Computed values

When LaCu₂Al₃ (#191) is calculated with PET-OMat-S (machine-learned potential), the elastic modulus C44 is 71.46 GPa, the ν_VRH is 0.233, the longitudinal sound speed in the polycrystalline material is 5.517 km/s, the polycrystalline transverse sound velocity is 3.256 km/s and the Debye temperature (elastic) is 411.1 K.

We ran PET-OMat-S (machine-learned potential) on HgZn4Te5 (R3m) and found that its softest optical mode frequency at q = 0 (negative if unstable) is 21.83 cm⁻¹.

We ran HSE06 on Ga3AlPAs3 (Amm2) and found that its heat of formation is -0.51 eV atom⁻¹.

We ran optB88-vdW on SrZnAg (#187) (on the lattice of SrAuAg) (remark: doubtful) and found that its average electron speed at the Fermi level is 5.676 10⁵ m/s.